First-principles data

KRbCl2F2 (No. 107) was studied in r²SCAN, where its m* of holes parallel to the (001) plane equals 2.4 m_e.